DFT results

formula & symmetry & method & N(E) within ~0.2 eV of E_F [states/eV per atom] \\
\hline
Ti4AlGeC2 & P-6m2 & DFT (LDA) & 0.368 \\